DFT results

| Formula | Symmetry | Theory | Remark | Formation enthalpy [eV/atom] |
|---|---|---|---|---|
| Zn₂PtAg | Pmmm | optB88-vdW | - | -0.3 |
| MgSnPAs | Cc | SevenNet-0 (machine-learned potential) | - | -0.3 |
| Mg₃SSe₂ | P3m1 | WC | - | -1.3 |
| BaSrZn₄ | Imm2 | DFT-LDA | doubtful: it includes the strain energy of another functional's geometry | -0.2 |
| Y₈Si₅C | I-4 | MS-PBEl | doubtful: it includes the strain energy of another functional's geometry | -0.6 |
| Pb₂Sn₂Te₂SSe | Cm | HSE | - | -0.4 |
| AgHg₂BS₄ | I-4 | RPA@r2SCAN | - | -0.3 |
| Cd2Zn2S3Se | R3m | GGA-PBEsol | - | -0.7 |
| BaAgCu | P-6m2 | r²SCAN | - | -0.1 |
| GaPOSe₃ | P1 | DFT-LDA | - | -0.7 |
| copper scandium oxide (CuScO₂) | Pna2₁ | GGA-PBEsol | - | -2.2 |
| Ti₂TaVGe₂ | P-4m2 | GGA-PBEsol | - | -0.6 |
| Mn₂W | C2/m | GGA-PBEsol | - | 0.1 |
| CsLiZnSe₂ | I-4m2 | rSCAN | - | -1.3 |
| Mg4PtCuGe2 | P-6m2 | BEEF-vdW | - | -0.3 |
| Zr2Ti3MoC6 | P4/mmm | DFT-LDA | doubtful: it includes the strain energy of another functional's geometry | -0.7 |
| CdZn₂Se₃ | Cc | PET-MAD-S 1.6 (machine-learned potential) | - | -0.8 |
| GaIn₂BP₄ | Pm | r²SCAN | - | -0.2 |
| Ti2Pt2SnSi | R3m | DFT-LDA | doubtful: it includes the strain energy of another functional's geometry | -0.9 |
| Ca₂AuPd | Fm-3m | RPA@r2SCAN | - | -0.7 |
| CdAc₂O₄ | I4/mmm | SCAN | doubtful: it includes the strain energy of another functional's geometry | -2.8 |
| lutetium vanadate (LuVO₄) | Cmcm | r2SCAN+D3(BJ)-ATM | - | -3.2 |
| Hg3Cd3SeTe5 | P3m1 | DFT-LDA | - | -0.2 |
| MgVO₃ | Cmcm | AM05 | doubtful: it includes the strain energy of another functional's geometry | -2.5 |
| Au₆Pd | P4/mmm | HSE | - | 0.0 |
| ScGa5N6 | Cm | r²SCAN | - | -0.8 |
| Y2Zr2Ag | I4/mmm | HSE | - | 0.0 |
| inverse perovskite Ti₃InN | - | SCAN | - | -1.0 |
| Zr₃InC | Pm-3m | PET-MAD-S 1.6 (machine-learned potential) | - | -0.7 |
| K₂GaInO₄ | P2/m | r2SCAN+rVV10 | - | -1.9 |
| WTi₅C₃N₃ | P4mm | r2SCAN+SOC | - | -1.3 |
| Mg₂CdO₃ | C2/c | HSE | doubtful: it includes the strain energy of another functional's geometry | -2.1 |